Calculated properties

lead zirconate titanate 50/50 in No. 160, beryllium-on-zirconium substitution by r²SCAN → distance between Be and its nearest neighbor O in the -2 charge state 1.55 angstrom, displacement of Be from the lattice site in charge state -2 0.94 angstrom
rutile germanium(IV) oxide in No. 136, beryllium-on-germanium substitution by HSE → distance between Be and its nearest neighbor O in the 0 charge state 1.63 angstrom, displacement of Be from the lattice site in charge state 0 0.51 angstrom, distance between Be and its nearest neighbor O in the -1 charge state 1.68 angstrom, displacement of Be from the lattice site in charge state -1 0.21 angstrom, distance between Be and its nearest neighbor O in the -2 charge state 1.84 angstrom, displacement of Be from the lattice site in charge state -2 0.03 angstrom